a single F-for-O substitution in a low-density model of amorphous InGaZnO4 at 5.53 g/cm³ (O site, d(O–In) = 2.13, 2.16, 2.22, 2.34 Å in the pristine structure) was studied in HSE06 (relaxed in HSE06) (remark: a learned potential made the glass; not checked against measurements; one site in one model), where its ΔE for filling V_O with ½F2 (q = 0 → +1, EF = E_CBM, negative if favorable) equals -3.99 eV and its ΔE for filling V_O with ½F2 (q = +2 → +1, EF = E_CBM, negative if favorable) equals -5.29 eV.

chlorine substituting for oxygen in amorphous indium gallium oxide with In:Ga = 3:1 (site-averaged) was studied in HISS (remark: a learned potential made the glass; not checked against measurements; the sites that gave a value needn't be typical), where its ΔE for filling V_O with ½Cl2 (q = 0 → +1, EF = E_CBM, negative if favorable) equals -1.76 eV.

Within r2SCAN, the nitrogen-on-oxygen substitutional defect in amorphous indium-gallium-zinc oxide (In:Ga:Zn molar ratio of 5:1:6) (O site with d(O–Ga) = 1.84 Å and d(O–In) = 2.06, 2.16 Å in the defect-free cell) (remark: a learned potential made the glass; not checked against measurements, and a related check on crystals missed; one site in one model) is found to have a ΔE for filling V_O with ½N2 (q = 0 → -1, EF = E_CBM, negative if favorable) of 1.43 eV and a ΔE for filling V_O with ½N2 (q = +2 → -1, EF = E_CBM, negative if favorable) of 1.22 eV.

the fluorine-on-oxygen substitutional defect in amorphous indium-gallium-zinc oxide (In:Ga:Zn molar ratio of 1:3:2) (at an O site with original Ga–O bond lengths of 1.87, 1.87 and 1.88 Å) was studied in HSE06 (remark: a learned potential made the glass; not checked against measurements; one site in one model), where its ΔE for filling V_O with ½F2 (q = 0 → +1, EF = E_CBM, negative if favorable) equals -3.97 eV and its ΔE for filling V_O with ½F2 (q = +2 → +1, EF = E_CBM, negative if favorable) equals -5.18 eV.

the chlorine-on-oxygen substitutional defect in amorphous indium-gallium-zinc oxide (In:Ga:Zn molar ratio of 1:3:6) (O site, d(O–In) = 2.12, 2.29, 2.41 Å and d(O–Zn) = 2.15 Å in the defect-free structure) was studied in DD-PBE0 (remark: a learned potential made the glass; not checked against measurements; one site in one model; includes a lasting rearrangement of the glass), where its ΔE for filling V_O with ½Cl2 (q = 0 → +1, EF = E_CBM, negative if favorable) equals -2.12 eV and its ΔE for filling V_O with ½Cl2 (q = +2 → +1, EF = E_CBM, negative if favorable) equals -2.96 eV.

Within DD-PBE0, fluorine incorporated in place of oxygen in the amorphous In2O3 network (O site, d(O–In) = 2.12, 2.12, 2.18, 2.25 Å in the pristine structure) (remark: a learned potential made the glass; not checked against measurements; one site in one model) is found to have a ΔE for filling V_O with ½F2 (q = 0 → +1, EF = E_CBM, negative if favorable) of -4.59 eV and a ΔE for filling V_O with ½F2 (q = +2 → +1, EF = E_CBM, negative if favorable) of -4.45 eV.

the chlorine-on-oxygen substitutional defect in amorphous indium-gallium-zinc oxide (In:Ga:Zn molar ratio of 4:1:1) (site-averaged) was studied in HSE06 (remark: a learned potential made the glass; not checked against measurements; the sites that gave a value needn't be typical), where its ΔE for filling V_O with ½Cl2 (q = +2 → +1, EF = E_CBM, negative if favorable) equals -0.92 eV.